Calculated properties

r2SCAN gives At2H4Li5Na in C222 an average electronic part of the relative permittivity of 4.247 and a directionally averaged long-wavelength refractive index of 2.061. AM05 gives CuNiSb2 in P-3m1 a DOS near EF (about ±0.2 eV) of 0.373 states/eV per atom and an avg. Fermi velocity vF of 7.510 10⁵ m/s.